Within harmonic transition-state theory on optB88-vdW//rev-vdW-DF2, BH2OH(ads) → BH2(ads) + OH(ads) on Mo(321) (remark: the same calculation in rev-vdW-DF2 missed its lab check on barriers) is found to have a 200 °C forward rate constant, log10(k/s⁻¹) of 10.2, a 300 °C forward rate constant, log10(k/s⁻¹) of 10.7, a 400 °C forward rate constant, log10(k/s⁻¹) of 11.1, a log10 of the site-normalized backward rate constant in s⁻¹ at unit coverages, 300 °C of 1.2 and a log10 of the reactive sticking probability at 300 °C of 0.0. Within harmonic transition-state theory on RPBE//rev-vdW-DF2, the dissociation of adsorbed CH2CCC into adsorbed CHCCC and H on Ru(0001) is found to have a 200 °C forward rate constant, log10(k/s⁻¹) of 7.0, a 300 °C forward rate constant, log10(k/s⁻¹) of 8.1, a 400 °C forward rate constant, log10(k/s⁻¹) of 9.0 and a log10 of the site-normalized backward rate constant in s⁻¹ at unit coverages, 300 °C of 6.8.